First-principles data

Formula & Space group & System & Method & Compression modulus [GPa] \\
\hline
NbMn$_{2}$ Laves phase & - & spin-unpolarized & r²SCAN & 264 \\
Hf$_{2}$ZnSb$_{3}$ (hafnium zinc antimonide) & #115 & - & r²SCAN & 98 \\
LaPd$_{2}$Pt$_{3}$ intermetallic & #191 & - & r²SCAN & 175 \\
Au$_{7}$ZnAl$_{2}$ intermetallic & #139 & - & r²SCAN & 127 \\
SrAu$_{3}$Ge (strontium gold germanide) & #129 & - & r²SCAN & 80 \\
C14 CeOs2 & P63/mmc & - & r²SCAN & 218 \\
MoCoB (molybdenum cobalt boride) & #62 & - & r²SCAN & 329 \\
HfTi$_{3}$N (hafnium titanium nitride) & #31 & - & r²SCAN & 143 \\
V$_{4}$Ni$_{2}$N (vanadium nickel nitride) & #227 & - & r²SCAN & 232 \\
Zr3GaC4 & Pm-3m & - & r²SCAN & 206 \\
BaZn$_{2}$O$_{3}$ (barium zinc oxide) & #36 & - & r²SCAN & 102 \\
Ni$_{3}$Pd intermetallic & #139 & - & r²SCAN & 205 \\
RbPdCd$_{3}$ intermetallic & #166 & - & r2SCAN+rVV10 & 40 \\
Hf3PbN & Cmcm & - & r²SCAN & 121 \\
Ag$_{8}$In$_{7}$ZrTe$_{8}$Se$_{8}$ & #5 & - & r2SCAN+rVV10 & 47 \\
ZnGaPS & #156 & - & r²SCAN & 82 \\